DFT results

## the reaction Ir(acac)3* → Ir(acac)2* + acac* on Ir(211) precovered with 1.1 acac per nm², 1.82 nm² cell, acac: acetylacetonate
optB88-vdW//rev-vdW-DF2 results
remark: the same calculation in rev-vdW-DF2 missed its lab check on clean surfaces' barriers; any barrier to entering the layer is left out; DFT didn't follow the whole path
saddle-point energy with respect to the gaseous reactant: -1.75 eV

## the reaction HCOOH* → COOH* + H* on Mo(321) precovered with 2.4 (Cp) per nm², 1.67 nm² cell
rev-vdW-DF2 results
remark: this method missed its lab check on clean surfaces' barriers; the layer has a lower arrangement that the search missed; the barrier may be far too high, as the path may not begin at the reactant's lowest pose; any barrier to entering the layer is left out
saddle-point energy with respect to the gaseous reactant: -0.99 eV

## CH3CH2OH* → CH3CH2O* + H* on Ru(0001) precovered with 9.8 CO/nm², lateral cell area: 1.02 nm²
rev-vdW-DF2 results
remark: this method missed its lab check on clean surfaces' barriers; the barrier may be too high, as the path starts above the reactants' lowest state; any barrier to entering the layer is left out
saddle-point energy with respect to the gaseous reactant: -0.02 eV

## NH3(ads) → NH2(ads) + H(ads) on Rh(211) with 1.7 nm⁻² of preadsorbed hexafluoroacetylacetonate, 1.78 nm² cell, hfac: hexafluoroacetylacetonate
rev-vdW-DF2 results
remark: this method missed its lab check on clean surfaces' barriers; the layer has a lower arrangement that the search missed; the search may have missed a lower arrangement of the layer; any barrier to entering the layer is left out
saddle-point energy with respect to the gaseous reactant: -0.48 eV